{"formula": "Ag₄Ge₂La₃Sn₂", "sg": "C2/m", "case": "(110)-oriented surface, 19.4 Å thick layer", "xc": "HSE06", "density of states within about 0.2 eV of the Fermi level [states/eV per atom]": 0.333}
{"formula": "MnRh₄Ti₅", "sg": "P4/mmm", "case": "(101)-oriented surface, 5.8 Å thick layer", "xc": "PBEsol", "density of states within about 0.2 eV of the Fermi level [states/eV per atom]": 1.156}
{"formula": "arsenic pentasulfide", "sg": "Fdd2", "case": "Cl_S (next to 2 As), substituted fraction x = 1/30", "experiment": "undoped As2S5 (amorphous): optical gap 2.2 eV (optical absorption edge)", "xc": "LDA", "theoretical widest gap near the Fermi level [eV]": 0.880, "theoretical gap between filled and empty levels [eV]": 0.491}
{"formula": "CoMoRuSi₃", "sg": "R3m", "xc": "LDA", "density of states within about 0.4 eV of the Fermi level [states/eV per atom]": 0.373}
{"formula": "EuPt2", "sg": "Fd-3m", "case": "Ir substituting for Pt, 1 in 16", "xc": "HSE06", "remark": "doubtful", "density of states within about 0.4 eV of the Fermi level [states/eV per atom]": 0.473}
{"formula": "TiP2O6F2", "sg": "P-3m1", "case": "sheet, 3 layers", "xc": "HSE06+D3", "theoretical smallest direct gap [eV]": 4.136, "hole mass (harmonic mean over directions) [m_e]": 1.230}
{"formula": "CaAg2GeS4", "sg": "I222", "xc": "evGW0@r2SCAN", "onset of strong absorption (10 per μm) [eV]": 3.483, "reflectance at 589 nm [%]": 19.78, "refractive index at 589 nm": 2.602, "extinction coefficient at 589 nm": 0.011, "refractive index at 193 nm": 2.587, "extinction coefficient at 193 nm": 1.523}
{"formula": "MnCo5Ga2", "sg": "I4/mmm", "case": "(100) surface, 10.0 Å film", "xc": "PBEsol", "work function [eV]": 4.83}